1. chalcopyrite MgSiAs2, iron substitutional on silicon, on 1 of 8 sublattice sites: LDA calculated HOMO-LUMO energy gap ΔE_HL 0.000 eV
2. copper mercury tin telluride Cu2HgSnTe4 (I-42m, #121), rhodium substitutional on tin, on 1 of 4 sublattice sites: r2SCAN calculated HOMO-LUMO energy gap ΔE_HL 0.000 eV
3. Cd3HgS2Te2 (R3m), Bi substituting for Te (next to 1 Cd and 3 Hg), 1 in 8: PBEsol (remark: doubtful: the moment doesn't fit the electron count, so bands are partly filled on this k-mesh) calculated HOMO-LUMO energy gap ΔE_HL 0.000 eV
4. Ta2Nb6AsP7 (Pm, #6): optB86b-vdW calculated HOMO-LUMO energy gap ΔE_HL 0.000 eV